vdW-DF-cx run on Al2NiLa (No. 65), +0.75% (001) biaxial strain finished: density of states within about 0.2 eV of the Fermi level = 0.789 states/eV per atom
LDA run on Hf2GeSi3 (C2) finished: density of states within about 0.2 eV of the Fermi level = 0.299 states/eV per atom
PBE run on Mo6PtAl (Pm-3), -2% uniaxial strain along [001] (remark: doubtful) finished: density of states within about 0.2 eV of the Fermi level = 0.613 states/eV per atom
PW91 run on ordered Mg0.5Cd0.5SnS2 (No. 65), at p = 8 GPa finished: density of states within about 0.2 eV of the Fermi level = 0.160 states/eV per atom
PBEsol run on ordered Ta0.5Nb0.5N (No. 44), under biaxial strain of +2.4% in the (001) plane, other dimensions fixed (remark: doubtful) finished: density of states within about 0.2 eV of the Fermi level = 0.056 states/eV per atom
LDA run on AgAu2Sn (F-43m) finished: density of states within about 0.2 eV of the Fermi level = 0.263 states/eV per atom, mean Fermi velocity = 9.659 10⁵ m/s
PBEsol run on MgSiSb2 (P3m1) finished: density of states within about 0.2 eV of the Fermi level = 0.443 states/eV per atom, mean Fermi velocity = 3.581 10⁵ m/s
PBEsol run on HgSnNAs (R3m), on the lattice of CdSnNAs finished: density of states within about 0.2 eV of the Fermi level = 0.505 states/eV per atom, mean Fermi velocity = 3.525 10⁵ m/s
BLYP run on Al7Ni (No. 12) (remark: doubtful: the k-mesh, or the interpolation on it, may be too coarse) finished: density of states within about 0.2 eV of the Fermi level = 0.397 states/eV per atom
r2SCAN run on Hf3TaN4 (No. 166), at p = 1.5 GPa finished: density of states within about 0.2 eV of the Fermi level = 0.330 states/eV per atom
r2SCAN+D3(BJ) run on CuSe2 (No. 58), +1.6% (001) biaxial strain finished: density of states within about 0.2 eV of the Fermi level = 0.469 states/eV per atom
PBEsol run on LaIn2Sn (P4/mmm), +1.5% biaxial strain in the (110) plane, other dimensions held (remark: doubtful: the k-mesh, or the interpolation on it, may be too coarse) finished: density of states within about 0.2 eV of the Fermi level = 0.643 states/eV per atom, mean Fermi velocity = 4.767 10⁵ m/s
r2SCAN run on IrMnTi2 (No. 123), in the Ti2MnCo lattice finished: density of states within about 0.2 eV of the Fermi level = 0.172 states/eV per atom
r2SCAN run on PbIr (No. 221) finished: density of states within about 0.2 eV of the Fermi level = 1.301 states/eV per atom, mean Fermi velocity = 3.725 10⁵ m/s, energy relative to the P6/mmm structure = 363.9 meV/atom
PBEsol run on rock-salt VC (Fm-3m) finished: density of states within about 0.2 eV of the Fermi level = 0.545 states/eV per atom, mean Fermi velocity = 4.807 10⁵ m/s, shear modulus (Hill average) = 232.5 GPa, Young's modulus (Hill average) = 564.8 GPa, elastic constant C11 = 709.4 GPa, elastic constant C12 = 139.7 GPa [experimental value: shear modulus 157 GPa (298 K), Young's modulus 422 GPa]
LDA run on L12 Ni3Ge (Pm-3m), on the lattice of Ni3Mn (remark: doubtful) finished: density of states within about 0.2 eV of the Fermi level = 0.450 states/eV per atom